## indium gallium oxide (amorphous, 1 In per 5 Ga), O atom (neighbours Ga at 1.86 Å (which has 4 O), Ga at 1.89 Å (3 O), In at 2.13 Å (6 O); 2.42 Å from the defect) at an O vacancy holding one H (charge -1; as H on metal; the missing O was bonded to 1 In and 2 Ga; nearest metals Ga at 1.4 Å, Ga at 1.6 Å, In at 2.4 Å, Ga at 2.9 Å and Ga at 3.4 Å)
LAK on r2SCAN geometries results
remark: such values missed their lab check; a learned potential made the glass; metals trap two of the electrons, and in HSE06 such forms are almost never as stable as charge +1
¹⁷O quadrupole coupling constant (C_Q): -5.08 MHz
electric field gradient asymmetry parameter: 0.61

## indium zinc oxide (amorphous, 1 In per 5 Zn), O atom (bonded to 1 In and 3 Zn; 3.62 Å from the defect) at an O vacancy (charge +2; the missing O was bonded to 1 In and 3 Zn; nearest metals Zn at 2.2 Å, In at 2.3 Å, Zn at 2.3 Å, Zn at 2.5 Å and Zn at 3.3 Å)
LAK on r2SCAN geometries results
remark: such values missed their lab check; a learned potential made the glass
¹⁷O quadrupole coupling constant (C_Q): 3.30 MHz

## amorphous In-Zn oxide (In:Zn = 1:3), O atom (bonded to 1 In and 3 Zn at 2.02 to 2.17 Å), defect-free, quenched sample 6
DFT-r2SCAN results
remark: such values missed their lab check; a learned potential made the glass
¹⁷O quadrupole coupling constant (C_Q): 3.25 MHz
electric field gradient asymmetry parameter: 0.66

## amorphous In-Ga-Zn-O (In:Ga:Zn = 1:3:2), O atom (bonded to 2 Ga and 1 Zn; 2.85 Å from the defect) at interstitial H (charge -1; as H on metal; nearest metals Ga at 1.6 Å, Zn at 2.3 Å, Zn at 2.4 Å, Ga at 2.7 Å and Zn at 3.1 Å)
LAK on r2SCAN geometries results
remark: such values missed their lab check; a learned potential made the glass; usually not the lowest form at this charge; the sign means little, as η is near 1
¹⁷O quadrupole coupling constant (C_Q): -3.92 MHz

## amorphous In-Ga-Zn-O (In:Ga:Zn = 3:1:1), O atom (bonded to 1 In and 2 Ga; 2.30 Å from the defect) at interstitial H (charge -1; as a hydroxyl; nearest metals Ga at 2.5 Å, In at 2.6 Å, In at 2.6 Å, Ga at 2.6 Å and In at 3.1 Å)
DFT-r2SCAN results
remark: such values missed their lab check; a learned potential made the glass; metals trap two of the electrons, and in HSE06 such forms are almost never as stable as charge +1
¹⁷O quadrupole coupling constant (C_Q): 6.65 MHz
electric field gradient asymmetry parameter: 0.29

## amorphous In-Ga-Zn oxide (In:Ga:Zn = 10:1:1), O atom (bonded to 3 In and 1 Ga; 3.07 Å from the defect) at interstitial H (charge -1; as H on metal; nearest metals In at 1.8 Å, Zn at 2.7 Å, In at 2.9 Å, In at 3.3 Å and Ga at 3.3 Å)
LAK on r2SCAN geometries results
remark: such values missed their lab check; a learned potential made the glass; the structure isn't a minimum in HSE06; usually not the lowest form at this charge
¹⁷O quadrupole coupling constant (C_Q): -2.48 MHz

## amorphous In-Ga-Zn-O (In:Ga:Zn = 2:1:2), O atom (neighbours Ga at 1.85 Å (which has 4 O), Zn at 2.04 Å (4 O), In at 2.07 Å (5 O); 1.38 Å from the defect) at an O vacancy (charge +2; the missing O was bonded to 2 In and 1 Ga; nearest metals Ga at 2.0 Å, In at 2.4 Å, In at 2.4 Å, Zn at 3.1 Å and Ga at 3.3 Å)
DFT-r2SCAN results
remark: such values missed their lab check; a learned potential made the glass
¹⁷O quadrupole coupling constant (C_Q): 4.23 MHz
electric field gradient asymmetry parameter: 0.50

## amorphous In-Ga-Zn-O (In:Ga:Zn = 2:1:3), O atom (bonded to 1 In, 1 Ga and 2 Zn; 2.71 Å from the defect) at an O vacancy holding two H (charge +2; as one H on metal and a hydroxyl; the missing O was bonded to 3 In and 1 Zn; nearest metals In at 2.0 Å, Zn at 2.3 Å, In at 2.4 Å, In at 2.8 Å and Zn at 2.8 Å)
DFT-r2SCAN results
remark: such values missed their lab check; a learned potential made the glass
¹⁷O quadrupole coupling constant (C_Q): 2.31 MHz
electric field gradient asymmetry parameter: 0.64

## amorphous In-Ga oxide (In:Ga = 1:2), O atom (bonded to 1 In and 2 Ga at 1.84 to 2.12 Å), defect-free, quenched sample 5
HSE06 on r2SCAN geometries results
remark: such values missed their lab check; a learned potential made the glass
¹⁷O quadrupole coupling constant (C_Q): 5.22 MHz

## amorphous InGaZnO4, O atom (bonded to 2 Ga and 1 Zn; 3.71 Å from the defect) at an O vacancy holding one H (charge -1; as H on metal; the missing O was bonded to 2 Ga and 1 Zn; nearest metals Ga at 1.5 Å, Ga at 1.5 Å, Zn at 2.0 Å, Zn at 3.8 Å and In at 3.8 Å)
HSE06 on r2SCAN geometries results
remark: such values missed their lab check; a learned potential made the glass; metals trap two of the electrons, and in HSE06 such forms are almost never as stable as charge +1
¹⁷O quadrupole coupling constant (C_Q): 4.97 MHz

## amorphous In-Zn oxide (In:Zn = 2:1), O atom (bonded to 2 In and 1 Zn; 3.30 Å from the defect) at an O vacancy (charge 0; the missing O was bonded to 3 In and 1 Zn; nearest metals In at 1.6 Å, In at 2.1 Å, In at 2.4 Å, Zn at 2.7 Å and In at 3.7 Å)
HSE06 on r2SCAN geometries results
remark: such values missed their lab check; a learned potential made the glass; it may ionize in a larger cell
¹⁷O quadrupole coupling constant (C_Q): 5.37 MHz

## amorphous In-Ga-Zn-O (In:Ga:Zn = 2:3:1), O atom (bonded to 1 In and 2 Ga; 2.80 Å from the defect) at an O vacancy holding two H (charge 0; as two H on metals; the missing O was bonded to 2 In and 1 Ga; nearest metals Ga at 1.8 Å, In at 2.1 Å, In at 2.5 Å, Ga at 3.0 Å and Zn at 3.0 Å)
DFT-r2SCAN results
remark: such values missed their lab check; a learned potential made the glass
¹⁷O quadrupole coupling constant (C_Q): 5.80 MHz
electric field gradient asymmetry parameter: 0.18

## amorphous In-Ga-Zn-O (In:Ga:Zn = 1:4:1), O atom (bonded to 1 In, 2 Ga and 1 Zn; to 1 In and 2 Ga without the defect; 2.65 Å from the defect) at an O vacancy with one H 2.6 Å away (charge -1; as H on metal; the missing O was bonded to 1 In and 2 Ga; the metals nearest to the vacant site are Ga at 1.4 Å, In at 1.9 Å, Ga at 2.1 Å, Zn at 3.1 Å and Ga at 3.4 Å)
HSE06 on r2SCAN geometries results
remark: such values missed their lab check; a learned potential made the glass; metals trap two of the electrons, and in HSE06 such forms are almost never as stable as charge +1
¹⁷O quadrupole coupling constant (C_Q): -1.75 MHz

## Ga₂O₃ in the amorphous state, O atom (bonded to 3 Ga; to 4 Ga without the defect; 3.97 Å from the defect) at interstitial H (charge +1; as a hydroxyl; nearest metals Ga at 2.4 Å, Ga at 2.5 Å, Ga at 2.7 Å, Ga at 3.0 Å and Ga at 3.5 Å)
LAK on r2SCAN geometries results
remark: such values missed their lab check; a learned potential made the glass; includes a lasting rearrangement of the glass
¹⁷O quadrupole coupling constant (C_Q): 5.04 MHz

## amorphous In-Zn oxide (In:Zn = 1:2), O atom (bonded to 1 In and 3 Zn; 2.84 Å from the defect) at interstitial H (charge -1; as H on metal; nearest metals Zn at 1.6 Å, Zn at 1.7 Å, Zn at 3.2 Å, Zn at 3.2 Å and Zn at 3.2 Å)
HSE06 on r2SCAN geometries results
remark: such values missed their lab check; a learned potential made the glass; usually not the lowest form at this charge
¹⁷O quadrupole coupling constant (C_Q): -2.53 MHz

## indium gallium oxide (amorphous, 2 In per 1 Ga), O atom (bonded to 3 Ga; 2.92 Å from the defect) at an O vacancy holding one H (charge -1; as H on metal; the missing O was bonded to 2 In and 2 Ga; nearest metals In at 1.9 Å, Ga at 1.9 Å, Ga at 2.1 Å, In at 2.6 Å and Ga at 3.5 Å)
HSE06 on r2SCAN geometries results
remark: such values missed their lab check; a learned potential made the glass; metals trap two of the electrons, and in HSE06 such forms are almost never as stable as charge +1
¹⁷O quadrupole coupling constant (C_Q): 7.24 MHz

## gallium zinc oxide (amorphous, 5 Ga per 1 Zn), O atom (bonded to 2 Ga and 2 Zn at 1.84 to 2.10 Å), quenched sample no. 3, free of defects
DFT-r2SCAN results
remark: such values missed their lab check; a learned potential made the glass; the sign means little, as η is near 1
¹⁷O quadrupole coupling constant (C_Q): -3.43 MHz
electric field gradient asymmetry parameter: 0.99

## amorphous In-Ga-Zn-O (In:Ga:Zn = 1:1:4), O atom (neighbours Ga at 1.89 Å (which has 4 O), Zn at 1.97 Å (4 O), Zn at 2.06 Å (4 O), Zn at 2.08 Å (3 O); 2.61 Å from the defect) at an O vacancy holding one H (charge -1; as H on metal; the missing O was bonded to 2 Ga and 2 Zn; nearest metals Zn at 1.3 Å, Ga at 1.9 Å, Ga at 2.4 Å, Zn at 2.5 Å and Zn at 2.9 Å)
LAK on r2SCAN geometries results
remark: such values missed their lab check; a learned potential made the glass; metals trap two of the electrons, and in HSE06 such forms are almost never as stable as charge +1
¹⁷O quadrupole coupling constant (C_Q): 2.36 MHz
electric field gradient asymmetry parameter: 0.56

## amorphous In-Ga-Zn-O (In:Ga:Zn = 1:2:1), O atom (bonded to 2 In and 2 Ga; 2.82 Å from the defect) at an O vacancy (charge 0; the missing O was bonded to 1 In and 3 Ga; nearest metals Ga at 1.4 Å, In at 2.0 Å, Ga at 2.3 Å, Ga at 2.6 Å and Ga at 3.5 Å)
HSE06 on r2SCAN geometries results
remark: such values missed their lab check; a learned potential made the glass
¹⁷O quadrupole coupling constant (C_Q): -3.45 MHz

## indium zinc oxide (amorphous, 1 In per 1 Zn), O atom (bonded to 1 In and 3 Zn; 2.59 Å from the defect) at an O vacancy with one H 2.2 Å away (charge -1; as H on metal; the missing O was bonded to 2 In and 1 Zn; the metals nearest to the vacant site are Zn at 1.7 Å, In at 1.7 Å, In at 1.9 Å, Zn at 3.1 Å and Zn at 3.5 Å)
DFT-r2SCAN results
remark: such values missed their lab check; a learned potential made the glass; it may ionize in a larger cell; metals trap two of the electrons, and in HSE06 such forms are almost never as stable as charge +1
¹⁷O quadrupole coupling constant (C_Q): 3.73 MHz
electric field gradient asymmetry parameter: 0.28

## indium gallium oxide (amorphous, 3 In per 1 Ga), O atom (bonded to 2 In and 2 Ga at 1.90 to 2.33 Å), quenched sample no. 5, free of defects
DFT-r2SCAN results
remark: such values missed their lab check; a learned potential made the glass
¹⁷O quadrupole coupling constant (C_Q): -2.45 MHz
electric field gradient asymmetry parameter: 0.49

## amorphous Ga-Zn oxide (Ga:Zn = 1:1), O atom (bonded to 2 Ga and 1 Zn; 4.00 Å from the defect) at interstitial H (charge -1; as a hydroxyl; nearest metals Zn at 2.4 Å, Zn at 2.5 Å, Ga at 2.6 Å, Zn at 2.7 Å and Ga at 2.9 Å)
HSE06 on r2SCAN geometries results
remark: such values missed their lab check; a learned potential made the glass; metals trap two of the electrons
¹⁷O quadrupole coupling constant (C_Q): 5.07 MHz

## amorphous In-Zn oxide (In:Zn = 5:1), O atom (bonded to 3 In; 3.63 Å from the defect) at an O vacancy (charge 0; the missing O was bonded to 3 In; nearest metals In at 1.8 Å, In at 1.9 Å, In at 2.2 Å, Zn at 3.4 Å and Zn at 3.5 Å)
HSE06 on r2SCAN geometries results
remark: such values missed their lab check; a learned potential made the glass; it may ionize in a larger cell; includes a lasting rearrangement of the glass
¹⁷O quadrupole coupling constant (C_Q): 3.52 MHz

## indium gallium oxide (amorphous, 1 In per 1 Ga), O atom (bonded to 2 In and 1 Ga; 3.46 Å from the defect) at an O vacancy with one H 3.2 Å away (charge -1; as H on metal; the missing O was bonded to 3 In and 1 Ga; the metals nearest to the vacant site are Ga at 1.7 Å, In at 1.8 Å, In at 2.5 Å, Ga at 3.6 Å and Ga at 3.7 Å)
LAK on r2SCAN geometries results
remark: such values missed their lab check; a learned potential made the glass; metals trap two of the electrons, and in HSE06 such forms are almost never as stable as charge +1
¹⁷O quadrupole coupling constant (C_Q): 4.98 MHz